Crystal & Space group & System & Method & IP [eV] & expt. \\
\hline
Br3 Ir1 & C2/m, monoclinic & two-dimensional structure, 1L & PBE+D3(BJ) & 5.70 & - \\
β-Ga2O3 & - & (001) facet, 5.6 Å thick & r²SCAN & 7.07 & - \\
SnSi3 & P3m1 & (11-20) surface, 10.0 Å film, hydrogen-capped & LAK & 4.75 & - \\
hexagonal La2O3 & - & (0001) facet, 6.2 Å thick & PBE & 5.61 & - \\
Ge1 Sn1 & P6_3mc, hexagonal & (10-10) facet, 3.7-Å-thick slab passivated with hydrogen & LDA & 4.97 & - \\
Sr2ZrTiO6 & I4/m & (100) surface, 8.4 Å film & PBEsol & 6.09 & - \\
alpha-TiNI & - & two-dimensional structure, 1L & r²SCAN & 5.48 & - \\
alpha-cristobalite SiO2 & P41212 & (100) surface, 12.7 Å film & r²SCAN & 7.23 & SiO2 (amorphous): ionisation energy 9.4 eV \\
Br3 Cs1 Pb1 & Pnma, orthorhombic & (010) facet, 6.7 Å thick & revPBE & 5.71 & Br3 Cs1 Pb1 (orthorhombic perovskite, Pnma): ionisation energy 5.3 eV (polycrystalline film, measured in air, photoelectron spectroscopy in air) \\
Hg1 Te2 Zn1 & R3m, rhombohedral & (11-20) facet, 6.7 Å thick & PBE+D3(BJ) & 4.99 & - \\
MgCdSSe & P3m1 & (11-20) surface, 8.3 Å film & HSE06@PBE & 6.89 & - \\
Hg2 Se1 Te2 Zn1 & Imm2, orthorhombic & (100) facet, 6.6 Å thick & HSEsol & 5.55 & - \\
Ga2Al3As4Sb & R3m & (11-20) surface, 4.1 Å film & PBE+D3 & 5.21 & - \\
α-PbO & - & two-dimensional structure, thickness of 4 layers & r²SCAN & 4.28 & - \\
Pb1 Te1 & P6_3/mmc, hexagonal & (010) facet, 11.6 Å thick & PBEsol & 4.58 & Pb1 Te1 (Fm-3m): ionisation energy 5 eV (photoemission threshold) \\
cooperite (PtS) & - & (101) facet, 9.0 Å thick & PBEsol & 5.43 & - \\